First-principles data

gallium niobium oxide (GaNbO$_4$) [F$\bar{4}$3m, No. 216] | DFT (r2SCAN) | calculated bandgap energy 5.61 eV
ordered In$_{0.25}$Al$_{0.75}$Sb [P$\bar{4}$3m, No. 215] | GW (G₀W₀@HSE06) | calculated bandgap energy 1.61 eV
CdGaSbSe [R3m, No. 160], on the lattice of CdGaAsSe | AM05 | calculated bandgap energy 0.41 eV
TaRh intermetallic [P4/mmm, No. 123] | HSEsol | calculated bandgap energy 0.00 eV [observed: TaRh (phase not stated): band gap 0 eV (a metal, no gap)]
lutetium tantalum selenide (LuTaSe$_4$) [P2/c, No. 13], -1% uniaxial strain along [010] | DFT (PBEsol) | calculated bandgap energy 0.42 eV
yttrium nickel germanide (YNi$_4$Ge) [Cmmm, No. 65] | HISS | calculated bandgap energy 0.00 eV
lanthanum iridium germanide (LaIrGe) [I4$_1$md, No. 109] | hybrid DFT (HSE06) | calculated bandgap energy 0.00 eV [observed: band gap 0 eV (tI12 (LaPtSi), a metal, no gap)]
La$_2$Rh$_4$NiPdB$_2$ [I4/mmm, No. 139], -3% uniaxial strain along [001] | rev-vdW-DF2 | calculated bandgap energy 0.00 eV
hafnium tin oxide (HfSn$_2$O$_6$) [P$\bar{3}$1m, No. 162], +1.2% uniaxial strain along [0001] | LC-ωPBE | calculated bandgap energy 10.70 eV
Sn3GeSe4 [Cm], at 1 GPa | MS0 | calculated bandgap energy 0.50 eV
calcium praseodymium sulfide (CaPr$_2$S$_3$) [P$\bar{3}$m1, No. 164] | HSE03 | calculated bandgap energy 0.00 eV
ordered AgGaSe$_{0.5}$S$_{0.5}$Te [C2, No. 5], -0.5% biaxial strain in the (001) plane | GW (G₀W₀@r2SCAN) | calculated bandgap energy 1.50 eV